1. O vacancy with added H near the interface of SiO2 on 4H-SiC(11-20), at a depth of 0.6 Å in amorphous SiO2 from interface 1: HSE06 (remark: one site in one model; the passivant doesn't stay bonded at the defect; not checked against measurements) binding energy (positive if bound) relative to interstitial H 2.1 Å into the amorphous SiO2 (Fermi level at the VBM of 4H-SiC) 0.32 eV, binding energy (positive if bound) relative to interstitial H 2.1 Å into the amorphous SiO2 (Fermi level at mid-gap of 4H-SiC) -0.19 eV, binding energy (positive if bound) relative to interstitial H 2.1 Å into the amorphous SiO2 (Fermi level at the CBM of 4H-SiC) 0.02 eV
2. P42/nmc HfO2 containing 6.25 cation% Sc, compensating O vacancies on 1.56% and further uncompensated O vacancies on 1.56% of the O sites, cell and ions relaxed to zero stress, single Hf30Sc2O62 SQS cell: r²SCAN (remark: not checked against measurements; the tetragonal cell is distorted, and is tetragonal only on average) pseudocubic short-axis length 5.061 Å, b_pc (a_pc ≤ b_pc ≤ c_pc) 5.094 Å, longest pseudocubic lattice parameter 5.171 Å
3. splitting of surface-bound Ta(NH3)F4 into surface-bound TaF4 and NH3 on the nitrogen-terminated (10-11) face of the epsilon phase of TaN: harmonic transition-state theory on r2SCAN+rVV10//rev-vdW-DF2 (remark: the same calculation in rev-vdW-DF2 missed its lab check on barriers; the barrier may be too low, as DFT didn't follow the whole path) log10 of the forward rate constant in s⁻¹ at 200 °C 4.9, log10 of the forward rate constant in s⁻¹ at 300 °C 6.2, log10 of the forward rate constant in s⁻¹ at 400 °C 7.1, log10 of the reverse rate coefficient in s⁻¹ per surface site at 300 °C, for unit coverages of the reacting species 1.0
4. α-quartz SiO2 (P3221), Nb on Si's site: HSE06 (remark: this method missed its lab check on levels) 0–0 transition energy for hole capture starting from charge state 0 4.72 eV, lattice relaxation energy for hole capture by the 0 charge state 1.48 eV, mean phonon energy of the q → q + 1 hole-capture transition with q = 0 92 meV, lower limit of the Huang-Rhys parameter for hole capture at q = 0 16.1, classical NMP hole-capture barrier (initial charge state 0) 1.77 eV, emission peak energy for radiative hole capture in charge state 0 3.24 eV
5. post-reactive complex for Rh(CH2CHCH2)3 + Si2H6 → RhH(CH2CHCH2)2 + CH2CHCH2SiH2SiH3 (ligand exchange, gas phase), multiplicity: singlet: PBE0-D3(BJ)//ωB97X-D3(BJ) (remark: not checked against measurements) ΔH(298 K) relative to separated reactants -30.2 kJ mol⁻¹
6. bare anatase TiO2(101) surface, etch step Cl2(g) → Cl (on 1 O) + Cl (on 1 Ti) (Cl2 breaking its Cl-Cl bond), 1.16 nm² surface cell: r2SCAN+rVV10 Cl–Cl distance at the saddle point, bond broken by the reaction 2.60 Å, lower limit of the imaginary vibrational frequency at the transition state 113 cm-1
7. Ag (silver) (Fm-3m), free-standing (111) nanofilm (thickness 0.47 nm), 2 ML thick: r²SCAN relaxed interlayer distance between layers 1 and 2 from the top 2.399 Å
8. amorphous InGaO_x (In/Ga = 1/2), Ga atom (neighbours O at 1.79, 1.80, 1.93 and 1.96 Å; nearest metal Ga at 3.05 Å; 2.15 Å from the defect) at an O vacancy (charge +2; the missing O was bonded to 1 In and 2 Ga; nearest metals In at 1.9 Å, Ga at 2.0 Å, Ga at 2.1 Å, In at 3.3 Å and In at 3.4 Å): r2SCAN ΔSCF (remark: not checked against measurements; a learned potential made the glass; includes a lasting rearrangement of the glass; without the cell's charged background, about 0.2 eV higher per unit of positive charge) Ga 2p XPS binding energy shift vs. the mean over Ga atoms in the defect-free film 0.31 eV
9. amorphous HfO2 with 6.7 OH per nm², 1-hexyne adsorbed, 1.19 nm² cell: optB88-vdW//r2SCAN+rVV10 (remark: not checked against measurements; one patch of a glass that a learned potential made) adsorption energy of the intact molecule, negative when bound -1.09 eV
10. bare Rh(111), F atom (bonded to 3 Rh of the surface; one of 2 alike) of reacted F2 (split into 2 × F (on Rh)), coverage 1.01 per nm²: r2SCAN on r2SCAN+rVV10 geometries (remark: other products may be lower) Bader effective charge of fluorine in the ground state -0.63 e, Bader charge on F in the core-hole state, including the charge of the hole -0.05 e, Bader electron gain ΔN of the adsorbate in response to core ionization (overestimates the transferred charge) 0.43
11. c-silicon, Se–vacancy pair, charge +1, spin 1/2, about Cs symmetry, nucleus: Si with 4 Si at 2.34 to 2.38 Å, 5.92 Å from the atom with the most spin, mean of 2 alike: r2SCAN on HSE06 geometries (remark: the isotropic part lacks core polarization) ²⁹Si a_iso -20.5 MHz, axial spin-dipolar term b of the ²⁹Si A-tensor (A∥ = a_iso + 2b) -3.43 MHz
12. the gas-phase silylation MoOCl4 + SiHCl3 → MoO(SiCl3)Cl3 + HCl: PW6B95-D3(BJ)//ωB97X-D3(BJ) (ωB97X-V for some structures) (remark: not checked against measurements) activation enthalpy at 298 K relative to the separated reactants on the singlet surface 128.6 kJ mol⁻¹
13. gaseous BH3(PMe3), name: trihydrido(trimethylphosphine)boron: ωB97X-D3(BJ) B–H distance (center to ligand) 1.218 Å, d(B–P) 1.898 Å, H–B–H valence angle 113 deg, angle H-B-P 105 deg
14. W(NtBu)2(NMe2)2 adsorbed on bare Ge(100), with buckled dimers (p(2×2)), coverage 0.39 per nm², intact: ωB97M-V//r2SCAN+rVV10 (remark: the same calculation in r2SCAN+rVV10 missed its lab check) adsorption energy E_ads (negative = exothermic) -2.54 eV
15. amorphous 3:1:2 indium-gallium-zinc oxide, O atom (bonded to 2 In, 1 Ga and 1 Zn at 1.84 to 2.29 Å), defect-free, melt-quenched sample 1: LAK on r2SCAN geometries (remark: such values missed their lab check; a learned potential made the glass) ¹⁷O C_Q -2.70 MHz
16. the reaction cyclo[CH(O)CHCHCHCH]* + O* → cyclo[CCHCH(O)CHCH]* + OH* on W(110): optB88-vdW//rev-vdW-DF2 (remark: the same calculation in rev-vdW-DF2 missed its lab check) barrier height from the separately adsorbed reactants 1.67 eV